Q: What does MACE-MPA-0 (machine-learned potential) give for Au2ZnGeTe4 [I-42m, #121]?
A: The bulk elastic modulus is 40 GPa.

Q: What does SevenNet-l3i5 (machine-learned potential) give for La2Fe2Al2C [C2/m]?
A: The bulk elastic modulus is 91 GPa.

Task: estimate the PET-OMat-S (machine-learned potential) result for ordered MoAs0.4P0.6 [P-6m2, #187].
Answer: bulk elastic modulus 197 GPa

Q: What does MACE-MPA-0 (machine-learned potential) give for CuPtNiAl3 [P4mm, #99]?
A: The bulk elastic modulus is 166 GPa.